Computed values

Compound	Space group	System	Theory	Remark	Result
HgAu2SiSe3Te	No. 8	-	r²SCAN	doubtful: it includes the strain energy of another functional's geometry	formation energy from the elements -0.15 eV per atom
C14H14Cl2N2OZn	No. 2	at 1 GPa	HSE06+D3(BJ)	doubtful: the cell isn't fully relaxed	electron effective mass m* 5.10 m₀
LuLaP2	No. 123	-	r2SCAN-L	-	mean density of states in a window of roughly ±0.2 eV centred on E_F 0.063 states/eV per atom
TaNb5C3Se6	Cm	-	rVV10	-	V/N 17.9 Å³/atom